Formula  Space group  Functional  Calculated band gap [eV]
GeO5SrTi  No. 15  DFT-HSE06  4.4
Ta3Rh3Pd2  Pmmm  DFT-r2SCAN  0.0
C26H18Cl6N2O2  No. 2  DFT-HSE06  2.7
barium palladium zinc arsenide Ba2Pd6ZnAs  No. 12  DFT-r2SCAN  0.0
LaMg4Ga2 intermetallic  No. 136  DFT-r2SCAN  0.0
Cs3Cr2O8H  C2/c  DFT-HSE06  4.4
lanthanum chromium carbide La2Cr2C3  No. 12  DFT-r2SCAN  0.0
Nb2Co2Zn  Immm  DFT-r2SCAN  0.0